## amorphous SiO2 with a surface OH density of 4.1 nm⁻², band of the bend of OH bonded to Si (the 3rd highest in wavenumber of 3 such; one mode per cell) at the reacting site before the step O-H* + O-Si(nPr)Cl2* → (O)2Si(nPr)Cl* + HCl (earlier: Si(nPr)Cl3 binds at O-H and loses Cl as HCl), in-plane cell area of 1.5 nm²
PBEsol results
remark: not checked against measurements; one small patch, and a learned potential made the glass
IR band intensity per simulation cell (electric field along the surface normal): 26 km/mol

## Si(100)-(2×1) surface made up of H–Si–Si–NH2 dimers with all NH2 groups on one side of the row, band of the antisymmetric N-H stretch of NH2 bonded to Hf and Si (one mode per cell) at the reacting site after the step N-H* + HfCl4 → N-HfCl3* + HCl, in-plane cell area of 1.2 nm²
PBEsol results
remark: not checked against measurements; the product may have lower forms
IR band intensity per simulation cell (electric field along the surface normal): 0.5 km/mol

## β-Si3N4(0001) with 6.0 NH2 and 6.0 NH per nm², band of the bend of NH bonded to two Si (mixed with the antisymmetric Si-N stretch of NH bonded to two Si; the lower in wavenumber of 2 such; one mode per cell) at the reacting site after the step Ru(chd)(CO)3 → Ru(chd)(CO)2* + CO (chd = 1,3-cyclohexadiene), 1.5 nm² cell
PBEsol results
remark: not checked against measurements; the product may have lower forms
IR band intensity per simulation cell (electric field along the surface normal): 9.9 km/mol

## amorphous Al2O3 with a surface OH density of 7.2 nm⁻², band of the symmetric Si-C stretch of CH3 bonded to Si (mixed with the Al-O stretch of O bonded to Al and Si; one mode per cell) at the reacting site after the step O-H* + SiMe3(NMe2) → O-SiMe3* + HNMe2, in-plane cell area of 1.1 nm²
PBEsol results
remark: not checked against measurements; one small patch, and a learned potential made the glass; the product may have lower forms; rough, from few k-points
I_IR per cell (in-plane, x + y): 7.3 km/mol

## hydroxylated m-HfO2(-111) with 2.3 terminal and 2.3 bridging OH groups per nm², band of the O-H stretch of hydrogen-bonded OH bonded to two Hf (the lower in wavenumber of 2 such; one mode per cell) at the reacting site after the step O-H* + Si2Cl6 → O-Si(SiCl3)Cl2* + HCl (SiCl3 = trichlorosilyl), in-plane cell area of 1.3 nm²
rev-vdW-DF2 results
remark: not checked against measurements; the product may have lower forms
IR band intensity per simulation cell (electric field along the surface normal): 14 km/mol

## amorphous InGaZnO4 with 6.9 OH per nm², band of the Hf-O stretch of OH bonded to Hf and In (one mode per cell) at the reacting site before the step O-HfCl3* + H2O → O-HfCl2(OH)* + HCl (earlier: HfCl4 binds at O-H and loses Cl as HCl), 1.2 nm² cell
PBEsol results
remark: not checked against measurements; one small patch, and a learned potential made the glass; other bonds also changed, which the equation doesn't show; rough, from few k-points
I_IR per cell (in-plane, x + y): 480 km/mol

## Ru(0001), with a quarter layer of O in hcp hollows (2×2), band of the symmetric Ru-C stretch of CH bonded to two C and Ru (one mode per cell) at the reacting site after the step RuCp2 → C10H9Ru* + H* (RuCp2 dissociates at a C-H bond of a ring), 1.0 nm² cell
PBEsol results
remark: not checked against measurements; the product may have lower forms
IR band intensity per simulation cell (electric field along the surface normal): 1.7 km/mol

## bare hexagonal La2O3(0001), band of the antisymmetric C-H stretch of CH3 bonded to N (the higher in wavenumber of 2 such; one mode per cell) at the reacting site after the step SiMe3(NMe2) → SiMe3* + NMe2*, in-plane cell area of 1.2 nm²
PBEsol results
remark: not checked against measurements; the product may have lower forms
IR band intensity per simulation cell (electric field along the surface normal): 6.6 km/mol

## bare Mo(110), band of the symmetric stretch of H bonded to B and Mo (mixed with the antisymmetric stretch of H bonded to B and Mo; the highest in wavenumber of 3 such; one mode per cell) at the reacting site after the step BH3 → BH2* + H*, 1.1 nm² cell
PBEsol results
remark: not checked against measurements; the product may have lower forms
IR band intensity per simulation cell (electric field along the surface normal): 0.0 km/mol